* YCo3O6 (space group C2/m), Mn-for-Co substitution (site 1 of 2), 1 out of 9: PBEsol net spin moment of the cell 2 μB, largest spin moment on one atom 2.020 μB
* Rh5PtAl6 (space group C2/m), Cd-for-Al substitution (next to 6 Al, 2 Pt and 6 Rh), 1 out of 18: BEEF-vdW density of states within about 0.4 eV of the Fermi level 0.354 states/eV per atom